{"formula": "LaTiGe₃", "sg": "#194", "xc": "r²SCAN", "remark": "without LO-TO splitting", "ω_max(Γ) [cm-1]": 289}
{"formula": "strontium arsenide", "sg": "#164", "case": "T = 300 K", "xc": "r²SCAN+rVV10", "median MFP of heat-carrying phonons [nm]": 8.3, "median group velocity of heat-carrying phonons [km s⁻¹]": 2.5, "median lifetime of heat-carrying phonons [ps]": 3.0}